| crystal | space group | functional | result |
|---|---|---|---|
| strontium yttrium plutonium nitride (Sr₃Y₂PuN₆) | C2/m | r²SCAN | valence band effective density of states Nv at 300 K 2.9e+19 per cm³; separation of the two highest valence bands in the VBM spin channel 0.71 eV; energy separation between the spin-up and spin-down valence-band maxima 0.95 eV |
| chromium molybdenum oxide (CrMoO₄) | Cmmm | r²SCAN+U | valence band effective density of states Nv at 300 K 3.8e+19 per cm³; separation of the two highest valence bands in the VBM spin channel 1.26 eV; energy separation between the spin-up and spin-down valence-band maxima 1.27 eV |
| strontium bismuth rhodium oxide (SrBiRhO₆) | P3̄1c | HSE | valence band effective density of states Nv at 300 K 4.4e+20 per cm³ |
| potassium neptunium vanadium oxide (KNpV₂O₈) | C2/m | r²SCAN | valence band effective density of states Nv at 300 K 1.1e+21 per cm³; separation of the two highest valence bands in the VBM spin channel 0.39 eV; energy separation between the spin-up and spin-down valence-band maxima 1.48 eV |
| strontium yttrium iron oxide (Sr₃YFe₂O₈) | Cm | r²SCAN+U | valence band effective density of states Nv at 300 K 1.1e+20 per cm³; separation of the two highest valence bands in the VBM spin channel 0.36 eV; energy separation between the spin-up and spin-down valence-band maxima 0.75 eV |
| samarium bismuth nickel oxide (SmBiNi₂O₆) | R3 | r²SCAN+U | valence band effective density of states Nv at 300 K 6.4e+20 per cm³; separation of the two highest valence bands in the VBM spin channel 0.07 eV; energy separation between the spin-up and spin-down valence-band maxima 0.10 eV |
| VSb₄O₁₂ | P1 | r²SCAN+U | valence band effective density of states Nv at 300 K 5.3e+20 per cm³; separation of the two highest valence bands in the VBM spin channel 0.38 eV; energy separation between the spin-up and spin-down valence-band maxima 0.45 eV |
| NaUSb₂S₆ | R3 | r²SCAN+rVV10 | valence band effective density of states Nv at 300 K 4e+20 per cm³; separation of the two highest valence bands in the VBM spin channel 0.07 eV; energy separation between the spin-up and spin-down valence-band maxima 0.03 eV |
| SrCrF6 | Fm-3m | r²SCAN+U | valence band effective density of states Nv at 300 K 1.3e+21 per cm³; separation of the two highest valence bands in the VBM spin channel 0.00 eV; energy separation between the spin-up and spin-down valence-band maxima 1.50 eV |
| thallium actinium protactinium sulfide (Tl₂Ac₂PaS₆) | C2/m | r²SCAN+rVV10 | valence band effective density of states Nv at 300 K 8.1e+20 per cm³; separation of the two highest valence bands in the VBM spin channel 1.76 eV; energy separation between the spin-up and spin-down valence-band maxima 1.70 eV |
| thallium mercury molybdenum fluoride (TlHg₂MoF₆) | Immm | r²SCAN+U | valence band effective density of states Nv at 300 K 1.1e+20 per cm³; separation of the two highest valence bands in the VBM spin channel 0.34 eV; energy separation between the spin-up and spin-down valence-band maxima 0.10 eV |
| gadolinium chromium oxide (Gd₄Cr₄O₁₁) | P1 | r²SCAN+U | valence band effective density of states Nv at 300 K 3.3e+20 per cm³; separation of the two highest valence bands in the VBM spin channel 0.82 eV; energy separation between the spin-up and spin-down valence-band maxima 0.07 eV |
| K3Na3VBr8 | R-3m | r²SCAN+U+rVV10 | valence band effective density of states Nv at 300 K 1.5e+21 per cm³; separation of the two highest valence bands in the VBM spin channel 0.00 eV; energy separation between the spin-up and spin-down valence-band maxima 1.62 eV |
| Cs₂RbCmF₆ | Fm3̄m | r²SCAN | valence band effective density of states Nv at 300 K 5.1e+21 per cm³; separation of the two highest valence bands in the VBM spin channel 0.00 eV; energy separation between the spin-up and spin-down valence-band maxima 2.75 eV |
| francium manganese chloride (Fr₃MnCl₅) | I4/mcm | r²SCAN+U+rVV10 | valence band effective density of states Nv at 300 K 2.1e+20 per cm³; separation of the two highest valence bands in the VBM spin channel 0.00 eV; energy separation between the spin-up and spin-down valence-band maxima 0.07 eV |
| rubidium copper ruthenium chloride (RbCuRuCl₆) | C2 | r²SCAN+rVV10 | valence band effective density of states Nv at 300 K 6.3e+20 per cm³; separation of the two highest valence bands in the VBM spin channel 0.02 eV; energy separation between the spin-up and spin-down valence-band maxima 0.30 eV |
| barium ytterbium tantalum oxide (Ba₂YbTaO₆) | I4/m | r²SCAN | valence band effective density of states Nv at 300 K 1.9e+20 per cm³; separation of the two highest valence bands in the VBM spin channel 0.00 eV; energy separation between the spin-up and spin-down valence-band maxima 0.44 eV |
| manganese indium molybdenum fluoride (MnInMoF₆) | P3̄1c | r²SCAN+U | valence band effective density of states Nv at 300 K 1.4e+20 per cm³; separation of the two highest valence bands in the VBM spin channel 0.01 eV; energy separation between the spin-up and spin-down valence-band maxima 0.59 eV |
| Cs2Sc2US6 | C2/m | r²SCAN+rVV10 | valence band effective density of states Nv at 300 K 7.9e+20 per cm³; separation of the two highest valence bands in the VBM spin channel 0.00 eV; energy separation between the spin-up and spin-down valence-band maxima 1.38 eV |
| rubidium silver ruthenium fluoride (RbAgRuF₆) | P312 | r²SCAN | valence band effective density of states Nv at 300 K 1e+21 per cm³; separation of the two highest valence bands in the VBM spin channel 1.06 eV; energy separation between the spin-up and spin-down valence-band maxima 0.69 eV |
| La2MnVO6 | P21/c | r²SCAN+U | valence band effective density of states Nv at 300 K 2.7e+19 per cm³; separation of the two highest valence bands in the VBM spin channel 0.01 eV; energy separation between the spin-up and spin-down valence-band maxima 2.11 eV |
| NaGdF4 | I41/amd | r²SCAN | valence band effective density of states Nv at 300 K 8.3e+19 per cm³; separation of the two highest valence bands in the VBM spin channel 0.09 eV; energy separation between the spin-up and spin-down valence-band maxima 0.52 eV |
| rubidium copper rhodium chloride (RbCu₂RhCl₈) | P3̄ | r²SCAN+rVV10 | valence band effective density of states Nv at 300 K 3.8e+20 per cm³; separation of the two highest valence bands in the VBM spin channel 0.01 eV; energy separation between the spin-up and spin-down valence-band maxima 0.16 eV |
| sodium actinium tungsten oxide (NaAc₂WO₆) | R3̄ | r²SCAN+U | valence band effective density of states Nv at 300 K 1.1e+21 per cm³; separation of the two highest valence bands in the VBM spin channel 2.32 eV; energy separation between the spin-up and spin-down valence-band maxima 2.35 eV |
| rubidium cerium neptunium sulfide (Rb₃CeNp₂S₆) | C2/m | r²SCAN+rVV10 | valence band effective density of states Nv at 300 K 8.4e+20 per cm³; separation of the two highest valence bands in the VBM spin channel 0.11 eV; energy separation between the spin-up and spin-down valence-band maxima 2.29 eV |
| plutonium vanadium oxide (PuVO₅) | C2/c | r²SCAN | valence band effective density of states Nv at 300 K 9.4e+19 per cm³; separation of the two highest valence bands in the VBM spin channel 0.05 eV; energy separation between the spin-up and spin-down valence-band maxima 0.92 eV |
| Rb3EuV2O8 | P-3m1 | r²SCAN | valence band effective density of states Nv at 300 K 8.7e+20 per cm³; separation of the two highest valence bands in the VBM spin channel 0.00 eV; energy separation between the spin-up and spin-down valence-band maxima 0.37 eV |
| rubidium ruthenium chloride (Rb₂RuCl₆) | Fm3̄m | r²SCAN+rVV10 | valence band effective density of states Nv at 300 K 6.4e+20 per cm³; separation of the two highest valence bands in the VBM spin channel 1.06 eV; energy separation between the spin-up and spin-down valence-band maxima 0.55 eV |
| sodium lead neptunium chloride (Na₂PbNpCl₈) | P2/m | r²SCAN+rVV10 | valence band effective density of states Nv at 300 K 1.8e+20 per cm³; separation of the two highest valence bands in the VBM spin channel 0.39 eV; energy separation between the spin-up and spin-down valence-band maxima 0.01 eV |
| barium calcium silver fluoride (BaCa₂AgF₈) | P1̄ | r²SCAN | valence band effective density of states Nv at 300 K 4.8e+20 per cm³; separation of the two highest valence bands in the VBM spin channel 0.41 eV; energy separation between the spin-up and spin-down valence-band maxima 0.16 eV |
| sodium calcium nickel fluoride (Na₂CaNiF₆) | P2₁/c | r²SCAN+U | valence band effective density of states Nv at 300 K 2.5e+21 per cm³; separation of the two highest valence bands in the VBM spin channel 0.00 eV; energy separation between the spin-up and spin-down valence-band maxima 0.14 eV |
| PaPuN₂Se | I4mm | r²SCAN | valence band effective density of states Nv at 300 K 2.5e+21 per cm³; separation of the two highest valence bands in the VBM spin channel 0.07 eV; energy separation between the spin-up and spin-down valence-band maxima 1.44 eV |